ordered Sr₀.₅Ca₀.₅O (P4/mmm, No. 123); r2SCAN meta-GGA; net magnetic moment μ 0.00 μ_B/atom
BaHfN₂ (P4/nmm, No. 129); r2SCAN+rVV10; volume 17.8 Å3/atom